r2SCAN run on SrZnO2 (P3121, #152) finished: elastic constant (C11) = 152 GPa, elastic constant (C12) = 94.1 GPa, elastic constant (C13) = 74.4 GPa, elastic constant (C33) = 137 GPa, elastic constant (C44) = 35.0 GPa, elastic constant (C14) = 2.6 GPa
r2SCAN run on Cu2InAlSe4 (I-4, #82) finished: elastic constant (C16) = -0.5 GPa